| Compound | Space group | System | Functional | Remark | Result |
|---|---|---|---|---|---|
| gaseous ethylbenzene (PhEt) | - | C atom (bonded to 3 C), isolated molecule | RPBE ΔSCF on r2SCAN+rVV10 geometries | - | E_B(C 1s) (E_vac = 0, calibrated to one experimental line) 290.11 eV; C 1s XPS peak shift in binding energy, referenced to C with 4 bonded H neighbours in CH4 vapour -0.73 eV |
| gaseous Rh(SiH3)⁻ | - | anion of: (silyl)rhodium | ωB97M-V//ωB97X-D3(BJ) | - | ground-state 2S + 1 value 2 |
| rock salt AlN with Y on 25% of the cation sites | - | stress-free, one quasi-random Al36Y12N48 cell | r2SCAN+rVV10 | - | cell volume normalized per cation site 20.35 Å^3 |
| amorphous In-Ga-Zn-O (In:Ga:Zn = 2:3:1) | - | O atom (bonded to 2 Ga and 1 Zn; 2.68 Å from the defect) at an O vacancy (charge +2; the missing O was bonded to 1 In and 2 Ga; nearest metals Ga at 2.2 Å, In at 2.3 Å, Ga at 2.4 Å, Ga at 3.4 Å and Zn at 3.5 Å) | DFT-r2SCAN | not checked against measurements; a learned potential made the glass; without the cell's charged background, about 0.2 eV higher per unit of positive charge; with the core hole its sign may differ | initial-state contribution to the O 1s binding energy shift from the average over O atoms in the defect-free film -0.21 eV; O 1s BE shift (initial state only, same atom, defective minus pristine) 0.36 eV |
| NiSi(010) (clean surface, Pnma indexing, b = shortest axis) | - | F atom (bonded to C; one of 2 alike) of intact adsorbed CF2, adsorption density 0.89 nm⁻² | r2SCAN on r2SCAN+rVV10 geometries | the thin slab distorts; the surface is metastable, as it has a lower form; at best metastable, as a reacted form is lower; a bond of the surface opens | ground-state q_Bader(F) -0.68 e; final-state partial charge on F from Bader analysis, including the charge of the core hole 0.02 e; ΔN_Bader of the adsorbate (core-hole state minus ground state, overestimates charge transfer) 0.54; initial-state ΔBE(F 1s) range across like atoms (max − min) 0.08 eV |
| CH3O adsorbed on Pt(111) | - | - | optB88-vdW//rev-vdW-DF2 | the same calculation in rev-vdW-DF2 missed its lab check | ΔE_f (vs. CH4(g), H2O(g), H2(g)) 1.52 eV |
| one Ti atom on free-standing monolayer 1H-WS2 with two neighbouring S vacancies in the upper face | - | where it lands from above, in a periodic sheet of 79 atoms | r2SCAN+rVV10 | - | ε_HOMO relative to E_vac on the atom's side -5.42 eV; lowest unoccupied level relative to vacuum on the atom side -4.33 eV |
| the gas-phase reaction Ir(allyl)(CO)2 → Ir(CO)2 + allyl | - | - | ωB97M-V//PBE0-D3(BJ) | not checked against measurements; spin-orbit coupling is treated only roughly | enthalpy of bond dissociation at 298 K 324.1 kJ mol⁻¹; reaction Gibbs free energy at 298 K and 1 bar 272 kJ mol⁻¹; reaction Gibbs free energy at 500 K and 1 bar 236 kJ mol⁻¹; reaction Gibbs free energy at 700 K and 1 bar 201 kJ mol⁻¹ |
| the aqueous cleavage of the Si-O bond of Si(OH)-O at a corner of the prism Si6O9, on the edge between its two triangles, whose other corners bear H (a cluster model of SiO2) by water (helped by H3PO4) | - | 3 further explicit waters, etchant at 1 mol/L, associative path | r2SCAN-D4/SMD//B3LYP-D4 | this method missed its lab check | Gibbs free energy of the product complex relative to the separated reactants at 25 °C 29.0 kJ mol⁻¹ |
| fragmentation of adsorbed SiCl2CH3 into CH3 and SiCl2 adspecies on Si-terminated NbSi2(10-12) | - | - | optB88-vdW//rev-vdW-DF2 | the same calculation in rev-vdW-DF2 missed its lab check | E_a from the adsorbed reactant 1.11 eV |
| TaSi2 | No. 180 | hop of a host Ta atom into an adjacent Ta vacancy, migration path of 3.24 Å, initial-to-final site vector (0.5, 0, -0.33) in crystal coordinates | RPBE + a wind-force scattering model | the same calculation in r2SCAN missed its lab check; its sign is often wrong in transition metals | K (= Z*_w·ρ, j ∥ jump direction, negative along the electron flow) -396 μΩ·cm |
| the reaction CH2N* → HCN* + H* on Si-terminated CoSi2(111) | - | - | RPBE//rev-vdW-DF2 | not checked against measurements | surface reaction energy ΔE, each adsorbate in its own cell 0.32 eV |
| bare TiN(100) | - | Hf atom (bonded to 4 F, and to N of the surface) of intact adsorbed HfF4, coverage 0.86 per nm² | r2SCAN ΔSCF on r2SCAN+rVV10 geometries | not checked against measurements; less sure for a transition metal in a compound | Hf 4f7/2 binding energy shift relative to Hf bonded to 4 F in gas-phase HfF4, with the work function of the adsorbate-free surface added -5.94 eV; initial-state Hf 4f7/2 binding energy shift (vs. Hf bound to 4 F in gaseous HfF4, work function of the adsorbate-free surface added) -1.60 eV; final-state (FS) term of the Hf 4f7/2 CLS (ref. Hf bound to 4 F in HfF4 gas, adsorbate-free surface WF added) -4.34 eV |
| NH2- and NH-covered beta-phase Si3N4(0001) (6.0 and 6.0 per nm², respectively) | - | C atom (in C2H11AlHfN3; bonded to 3 H and Al; C-Al 2.00 Å) of the adsorbed product of the step Hf-N-H* + AlMe3 → Hf-N-AlMe2* + CH4 (earlier: HfCl4 binds at N-H and loses Cl as HCl, then NH3 replaces the grafted group's Cl with NH2, releasing HCl (three times)), adsorption density 0.67 nm⁻² | HSE06 ΔSCF on r2SCAN+rVV10 geometries | its lab check passed, but had no case like this; the product may have lower forms | C 1s binding energy (referenced to the vacuum level of the adsorbate-free surface, calibrated to one measured line) 287.08 eV |
| the gas-phase reaction InH3(PH3) → InH3 + PH3 | - | - | a collision-limit estimate on CCSD(T)//PBE0-D3(BJ) | not checked against measurements | maximum possible log10 k∞ at 200 °C, k∞ in s⁻¹ 11.6; maximum possible log10 k∞ at 300 °C, k∞ in s⁻¹ 12.3; maximum possible log10 k∞ at 400 °C, k∞ in s⁻¹ 12.7 |
| the gas-phase reaction Ga(OAc)3 → Ga(OAc)2 + OAc | - | - | a collision-limit estimate on ωB97M(2)//PBE0-D3(BJ) | not checked against measurements | maximum possible log10 k∞ at 200 °C, k∞ in s⁻¹ -29.8; maximum possible log10 k∞ at 300 °C, k∞ in s⁻¹ -21.1; maximum possible log10 k∞ at 400 °C, k∞ in s⁻¹ -15.0 |
| reaction Mo((CH3)3CN)2(C2H5)Cl* + H* → Mo((CH3)3CN)2Cl* + C2H6* on Mo(110) | - | - | harmonic transition-state theory on optB88-vdW//rev-vdW-DF2 | the same calculation in rev-vdW-DF2 missed its lab check on barriers; the barrier may be far too high, as the path may not begin at the reactant's lowest pose | base-10 logarithm of the per-site reverse rate constant in s⁻¹ at 300 °C and unit coverages 3.5 |
| 2×1-reconstructed, hydrogen-passivated silicon (001) surface under −1.5% epitaxial strain | - | neutral Sn atom on Si's site, 2.29 nm² supercell | HSE06-D3(BJ)//r2SCAN+rVV10 | its k-points omit Γ, so the gap may be too wide | calculated gap of the thin slab with its surface states (with Sn in the top atomic layer) 1.71 eV; highest occupied level of the slab (with Sn in the top atomic layer, relative to vacuum) -5.22 eV; lowest unoccupied level of the slab (with Sn in the top atomic layer, relative to vacuum) -3.51 eV; calculated gap of the thin slab with its surface states (with Sn in the second atomic layer) 1.71 eV; highest occupied level of the slab (with Sn in the second atomic layer, relative to vacuum) -5.21 eV; lowest unoccupied level of the slab (with Sn in the second atomic layer, relative to vacuum) -3.50 eV |
| interstitial O at the asymmetric 22° grain boundary (10 -9 -1 7)/(5 -11 6 7) in hcp Ru | - | site ranked 70 of 136 from the most stable by a learned potential, 0.84 solute atoms per nm² | DFT-PBEsol | not checked against measurements | solute energy relative to that at its most favourable site in bulk Ru (negative values indicate a segregation tendency) -1.00 eV |
| BF3 on the pristine bixbyite Y2O3 (111) surface | - | molecular adsorption, coverage 0.52 nm⁻² | HSE06-D3//r2SCAN+rVV10 | not checked against measurements | binding energy to the surface (negative if bound) -2.93 eV |
| Si(100)-(2×1), with one H on each dimer atom | - | reaction Si-H* + SiCl4 → Si-SiCl3* + HCl (ligand exchange on a hydrogen-ended surface), 1.18 nm² cell | RPBE//r2SCAN+rVV10 | not checked against measurements | ΔE‡ (from the adsorbed state) 2.44 eV; transition state energy with respect to the isolated reactants 2.71 eV; reverse activation energy from the adsorbed products 1.84 eV; overall reaction barrier, maximum energy rise from any state to a subsequent state, including product desorption 2.71 eV |
| V2B3 | No. 63 | - | DFT-r2SCAN | not checked against measurements | electron-phonon coupling strength λ 0.320; transport electron-phonon coupling constant λ_tr along a 0.327; λ_tr along the b axis 0.329; λ_tr along the c axis 0.336; Allen-Dynes logarithmic average phonon frequency 42.1 meV |
| adsorbed HCl on bare W(110) | - | coverage 0.88 per nm², reacted: split into Cl (on W) and H (on W), 1 Cl-H bond opened | rev-vdW-DF2 | the same calculation in r2SCAN+rVV10 missed its lab check; other products may be lower | E_ads for reactive adsorption from the gas phase (negative if exothermic) -2.71 eV |
| gaseous NbO(NH2) | - | name: amidooxoniobium | binary-encounter-Bethe (BEB) theory on Hartree-Fock orbitals with an ωB97M-V threshold | not checked against measurements; Hartree-Fock's electronic state may differ from DFT's | maximum total electron ionization cross section σ_max 8.81 Å²; electron energy E_max at peak ionization cross section 76 eV |